double perovskite Ba₂MgO₆W, magnesium antisite on the tungsten site (MgW), at the chemical potential limit most favorable to the defect / r²SCAN with HSE06 band edges / formation energy with Fermi level in mid gap: 2.72 eV
glassy S₃₈Sb₁₃Te₄₉ / r²SCAN with HSE06's shift / theoretical Tauc gap: 0.884 eV / refractive index at 1550 nm: 3.527
La2Ir3PtSb4 (P-4m2) / r²SCAN / field gradient's asymmetry (La): 0.23 / field gradient Vzz (Pt): -4.83 ×10²¹ V/m² / field gradient's asymmetry (Pt): 0.00
Br₆Hg₂PaRb (#14) / r²SCAN+rVV10 / quadrupole coupling size (Hg): 23.0 MHz / highest NQR line (Hg): 12.4 MHz
Sr2Ti7O16 (R-3), electrons / r²SCAN + spin-orbit coupling (remark: The electrons are so heavy that they may hop rather than move in bands, which the calculation assumes) / highest power factor over relaxation time (600 K): 26 ×10¹⁰ W/(m K² s) / highest power factor over relaxation time (900 K): 27 ×10¹⁰ W/(m K² s)
Hf5ZrCo6 (Immm) / r²SCAN + spin-orbit coupling / orbital moments (spins along b, Zr): -0.027 μB / orbital moments (spins along c, Zr): -0.026 μB
As₄Ir₃RhSr₂ (#115) / r²SCAN / field gradient Vzz (Rh): -1.64 ×10²¹ V/m²
AlAu₂CaIn (#129) / r²SCAN / elastic constant (C44): 12.7 GPa
Hf4AuGa3 (Pmm2) / r²SCAN / field gradient Vzz (Au): -12.9 ×10²¹ V/m² / field gradient's asymmetry (Au): 0.03 / quadrupole coupling size (Au): 170 MHz / highest NQR line (Au): 85.2 MHz
LiO₅TeV (#19), vanadium antisite on the tellurium site / r²SCAN with HSE06 band edges / zero phonon line (hole capture at charge 0): 2.57 eV / relaxation energy (hole capture at charge 0): 0.76 eV / mean phonon energy (hole capture at charge 0): 75 meV / emission peak if radiative (hole capture at charge 0): 1.81 eV / emission width at 300 K (hole capture at charge 0): 0.59 eV
AuNi₃P₈ (#148), recoil-free γ-ray resonance absorption by gold-197 / r²SCAN / quadrupole splitting (Au): -0.09 mm/s / field gradient Vzz (Au): -0.89 ×10²¹ V/m² / field gradient's asymmetry (Au): 0.00
Ba4Hf3O10 (I4/mmm), Hf on Ba's site, site 4e at 0 0 0.3 / r²SCAN with HSE06 band edges (remark: further charges may be stable) / transition level below conduction band (+2/0): 0.57 eV
Br₆HgRbTa (#163) / r²SCAN+rVV10 / quadrupole coupling size (Hg): 24.9 MHz / highest NQR line (Hg): 12.5 MHz
AgNi₃Zr₈ (#123) / r²SCAN / electrons outside the atoms per formula unit: 0.35
LaAuZn3 (Cmcm), 197Au Mössbauer spectrum / r²SCAN / quadrupole splitting (Au): 1.54 mm/s / field gradient Vzz (Au): 14.1 ×10²¹ V/m² / field gradient's asymmetry (Au): 0.43
I41md NbP(101) on Pna21 BiInO3(010) / r²SCAN+rVV10 with HSE06 band edges (remark: this method failed a lab check: a barrier's change between two metals on one substrate) / electron barrier: 1.06 eV
AlCoF₅ (#71) / r²SCAN+U / magnetic moment: 0.00 μB per atom
MnCoRuGe (F-43m) / r²SCAN + spin-orbit coupling / orbital moments (spins along [1 −1 1], Mn): 0.022 μB / orbital moments (spins along [1 −1 1], Co): 0.040 μB / orbital moments (spins along [110], Mn): 0.022 μB
NbFe2Ni8 (C2/m) / r²SCAN + spin-orbit coupling / orbital moments (spins along b, Fe): 0.053 μB / orbital moments (spins along [−0.17 0 1], Nb): -0.005 μB / orbital moments (spins along [−0.17 0 1], Fe): 0.055 μB
MnPt5As (P4/mmm) / r²SCAN + spin-orbit coupling / orbital moments (spins along c, Mn): 0.026 μB / orbital moments (spins along c, As): 0.000 μB / orbital moments (spins along a, Mn): 0.028 μB / orbital moments (spins along a, As): -0.004 μB
BaF₇Ta (#205), tungsten on the tantalum site (WTa), at the chemical potential limit most favorable to the defect / r²SCAN with HSE06 band edges / formation energy with Fermi level in mid gap: -1.14 eV
CrMn on amorphous SiO2 / r²SCAN (remark: a learned potential made the glass) / unrelaxed work of separation: 1.495 J/m²
NiSe₅ (#65) / r²SCAN / Neel temperature: 277 K / mean field temperature: 406 K / Curie Weiss temperature: -29 K / magnon bandwidth: 455 meV
CoCrGaMn (#44) / r²SCAN + spin-orbit coupling / magnetic anisotropy constant: 0.15 MJ/m³ / magnetic anisotropy energy: 0.016 meV per magnetic atom